Task: estimate the r2SCAN+U+rVV10 result for triclinic TlIn₂TiI₆ (P1).
Answer: first-neighbor distance r(Ti–I) 2.81 angstrom, first-neighbor distance r(Tl–I) 3.34 angstrom and first-neighbor distance r(In–I) 3.41 angstrom